According to transition-state theory on optB88-vdW//r2SCAN+rVV10, the reaction [C4H11O3Si]* + Ru(tmm)(CO)3 → [C4H11O3Si]Ru(tmm)(CO)2* + CO (Ru(tmm)(CO)3 = tricarbonyl(trimethylenemethane)ruthenium) at a full inhibitor layer of butyltrihydroxysilane (bound by Si(nBu)(OH)3 → SiC4H11O3* + ½ H2; 5.6 per nm²) on clean TiN(100) surface (cell footprint 1.78 nm², gas pressure set to 10 Pa) (remark: not checked against measurements; from a constrained structure, not a true saddle; its electronic state is in doubt; with estimated vibrations) has an Arrhenius activation energy at 250 °C, relative to the adsorbed state of 8.22 eV and a log10 of the surface reaction rate constant relative to the adsorbed state, k in s⁻¹, T = 250 °C of -67.8. At the transition-state theory on rev-vdW-DF2//r2SCAN+rVV10 level, the reaction SiH4 → SiH3* + H* (opening one of the surface's Si-O bonds) on dried a-SiO2 substrate with strained Si exposed at the surface and free OH at 1.4 groups/nm² (cell footprint 1.45 nm², gas pressure set to 10 Pa) (remark: this method missed its lab check on sticking probabilities; one patch of a glass that a learned potential made; the slab has a lower form) shows an Arrhenius activation energy at 250 °C, relative to the adsorbed state of 0.40 eV, a log10 of the surface reaction rate constant relative to the adsorbed state, k in s⁻¹, T = 250 °C of 7.2, a log10 of the reverse rate constant in s⁻¹ at 250 °C of -0.9 and a log10(r_fwd / s⁻¹) per site at 250 °C, reverse reaction neglected of -0.3. According to transition-state theory on r2SCAN+rVV10, the reaction Mo(PhEt)2 → C16H19Mo* + H* (by C-H scission; Mo(PhEt)2 = bis(ethylbenzene)molybdenum) at a full inhibitor layer of butanal (bound by butanal → C4H7O* + ½ H2; 5.9 per nm²) on clean Mo(110) (cell footprint 1.54 nm², gas pressure set to 10 Pa) (remark: not checked against measurements; an unconfirmed saddle; with estimated vibrations) has an Arrhenius activation energy at 250 °C, relative to the adsorbed state of 2.66 eV, a log10 of the pre-exponential factor for the reaction from the adsorbed state in s⁻¹ at 250 °C of 12.5, a log10 of the surface reaction rate constant relative to the adsorbed state, k in s⁻¹, T = 250 °C of -13.2, a log10 of the reverse rate constant in s⁻¹ at 250 °C of 6.4 and a log10 of the reactive sticking coefficient at 250 °C of -26.3. At the transition-state theory on rev-vdW-DF2//r2SCAN+rVV10 level, the reaction B2H6 → B2H6* (in which its B-H bond parts) on amorphous Al2O3 with 7.2 OH/nm² (cell footprint 1.11 nm², gas pressure set to 10 Pa) (remark: this method missed its lab check on sticking probabilities; includes a surface proton's move; one patch of a glass that a learned potential made; the slab has a lower form; with estimated vibrations) shows an Arrhenius activation energy at 250 °C, relative to the adsorbed state of 0.38 eV, a log10 of the surface reaction rate constant relative to the adsorbed state, k in s⁻¹, T = 250 °C of 8.3 and a log10(r_fwd / s⁻¹) per site at 250 °C, reverse reaction neglected of 1.0. According to transition-state theory on rev-vdW-DF2//r2SCAN+rVV10, the reaction BuCCH → C6H9* + H* (by C-H scission; BuCCH = 1-hexyne) on clean Ru(0001) (cell footprint 1.01 nm², gas pressure set to 10 Pa) (remark: this method missed its lab check on sticking probabilities) has an Arrhenius activation energy at 250 °C, relative to the adsorbed state of 0.55 eV, a log10 of the surface reaction rate constant relative to the adsorbed state, k in s⁻¹, T = 250 °C of 7.9, a log10 of the reverse rate constant in s⁻¹ at 250 °C of 6.4 and a log10 of the reactive sticking coefficient at 250 °C of 0.0. At the transition-state theory on optB88-vdW//r2SCAN+rVV10 level, the reaction N-H* + HfCl4 → N-HfCl3* + HCl at a full inhibitor layer of CF3COOH (bound by CF3COOH + NH2* → C2O2F3* + NH3; 3.4 per nm²) on non-crystalline Si3N4 with 4.3 surface NH2 and 4.3 surface NH per square nanometer (cell footprint 1.16 nm², gas pressure set to 10 Pa) (remark: not checked against measurements; from a constrained structure, not a true saddle; its edge-sharing tetrahedra may be unusually reactive; one patch of a glass that a learned potential made; the slab has a lower form; with estimated vibrations) shows an Arrhenius activation energy at 250 °C, relative to the adsorbed state of 1.34 eV, a log10 of the surface reaction rate constant relative to the adsorbed state, k in s⁻¹, T = 250 °C of 0.2, a log10 of the reverse rate constant in s⁻¹ at 250 °C of 11.3 and a log10 of the reactive sticking coefficient at 250 °C of -8.9. According to transition-state theory on rev-vdW-DF2//r2SCAN+rVV10, the reaction Ru(tmm)(CO)3 → Ru(tmm)(CO)2* + CO* (Ru(tmm)(CO)3 = tricarbonyl(trimethylenemethane)ruthenium) at a full inhibitor layer of iodoethane (bound by EtI → C2H5* + I*; 2.7 per nm²) on clean Cu(111) (cell footprint 1.48 nm², gas pressure set to 10 Pa) (remark: not checked against measurements; from a constrained structure, not a true saddle; with estimated vibrations) has an Arrhenius activation energy at 250 °C, relative to the adsorbed state of 1.38 eV, a log10 of the surface reaction rate constant relative to the adsorbed state, k in s⁻¹, T = 250 °C of -0.2, a log10 of the reverse rate constant in s⁻¹ at 250 °C of 4.8 and a log10(r_fwd / s⁻¹) per site at 250 °C, reverse reaction neglected of -11.3. According to transition-state theory on r2SCAN+rVV10, the reaction C4H10O3P* + H2O → BuPO3H2 + OH* at a full inhibitor layer of butylphosphonic acid (bound by BuPO3H2 + OH* → PC4H10O3* + H2O; 3.3 per nm²) on amorphous HfO2 with 6.7 OH per nm² (1.19 nm² cell, gas at 10 Pa) (remark: this method missed its lab check on layers' densities and losses; includes a rearrangement of the surface; one patch of a glass that a learned potential made; the saddle may be that of another motion) has an Arrhenius activation energy at 250 °C, relative to the adsorbed state of 0.90 eV, a log10 of the pre-exponential factor for the reaction from the adsorbed state in s⁻¹ at 250 °C of 14.0 and a log10 of the surface reaction rate constant relative to the adsorbed state, k in s⁻¹, T = 250 °C of 5.3. At the transition-state theory on r2SCAN+rVV10 level, the reaction HfCp(NMe2)3 → C11H22HfN3* + H* (by C-H scission; HfCp(NMe2)3 = (cyclopentadienyl)tris(dimethylamido)hafnium) at a full inhibitor layer of 3-hexyne (bound by hexyne → C6H9* + ½ H2; 3.4 per nm²), less one molecule per cell, on clean W(110) (cell footprint 1.48 nm², gas pressure set to 10 Pa) (remark: not checked against measurements; with estimated vibrations) shows an Arrhenius activation energy at 250 °C, relative to the adsorbed state of 1.14 eV, a log10 of the pre-exponential factor for the reaction from the adsorbed state in s⁻¹ at 250 °C of 13.1, a log10 of the surface reaction rate constant relative to the adsorbed state, k in s⁻¹, T = 250 °C of 2.1, a log10 of the reverse rate constant in s⁻¹ at 250 °C of 7.2 and a log10 of the reactive sticking coefficient at 250 °C of -7.5. At the transition-state theory on optB88-vdW//r2SCAN+rVV10 level, the reaction [C4H9O3P]H* + Hf(NMe2)4 → [C4H9O3P]Hf(NMe2)3* + HNMe2 (Hf(NMe2)4 = tetrakis(dimethylamido)hafnium) at a full inhibitor layer of butylphosphonic acid (bound by BuPO3H2 + OH* → PC4H10O3* + H2O; 5.6 per nm²), less one molecule per cell, on Cu2O(100) surface bearing 5.6 bridging OH groups per nm², representing the native oxide of copper (cell footprint 1.43 nm², gas pressure set to 10 Pa) (remark: not checked against measurements; a higher saddle may lie on the way; a surface atom is drawn up, over an unknown barrier; from a constrained structure, not a true saddle; includes a rearrangement of the surface; the reference layer relaxed to a lower form; the top may be a constrained point on the way into the layer; with estimated vibrations) shows an Arrhenius activation energy at 250 °C, relative to the adsorbed state of 2.40 eV, a log10 of the surface reaction rate constant relative to the adsorbed state, k in s⁻¹, T = 250 °C of -13.2 and a log10 of the reactive sticking coefficient at 250 °C of -23.7. At the transition-state theory on optB88-vdW//r2SCAN+rVV10 level, the reaction HfCl4 → HfCl3* + Cl* at a full inhibitor layer of butanethiol (bound by BuSH + OH* → C4H9S* + H2O; 5.2 per nm²), less one molecule per cell, on amorphous InGaZnO4 with 6.9 OH/nm² (cell footprint 1.16 nm², gas pressure set to 10 Pa) (remark: not checked against measurements; from a constrained structure, not a true saddle; one patch of a glass that a learned potential made; the slab has a lower form; the top may be a constrained point on the way into the layer; with estimated vibrations) shows an Arrhenius activation energy at 250 °C, relative to the adsorbed state of 0.66 eV, a log10 of the surface reaction rate constant relative to the adsorbed state, k in s⁻¹, T = 250 °C of 8.3, a log10 of the reverse rate constant in s⁻¹ at 250 °C of -1.5 and a log10 of the reactive sticking coefficient at 250 °C of -1.6.